At the transition-state theory on rev-vdW-DF2//r²SCAN+rVV10 (no better than guessing on published processes) level, the initial uptake of bis(cyclopentadienyl)ruthenium after the inhibitor butylphosphonic acid (100 Pa; a layer with a one-molecule gap in each cell wherever it stays, which leaves SiOCH with none) on bare Cu(111) versus methylated amorphous SiO2 (a model of SiOCH), with 2.8 Si-CH3 and 1.4 OH per nm² (precursor at 10 Pa) (remark: this method missed its lab check on sticking probabilities; first steps on ideal surfaces, not a film's selectivity; one patch of a glass that a learned potential made; the slab may have a lower form; this approach missed its lab check on selectivity; uptake on Cu(111) is rough; uptake on SiOCH may be too low) shows a log10 of the uptake rate on Cu(111) over that on SiOCH (250 °C) of -16.0 and a log10 of the uptake rate on Cu(111) over that on SiOCH (350 °C) of -13.5.